DFT results

According to hybrid DFT (HSE06), oxygen vacancy with 2 incorporated fluorine atoms near the interface of amorphous HfO2 on amorphous In2O3 (2.0 Å into the a-HfO2 from interface 1) (remark: one site in one model; a lower state of another sort isn't counted; a lower structure may be missing; not checked against measurements) has a binding energy (positive if bound) relative to 2 separate atoms of interstitial F 5.1 Å into the amorphous HfO2, Fermi level at the VBM of amorphous In2O3 of 4.09 eV.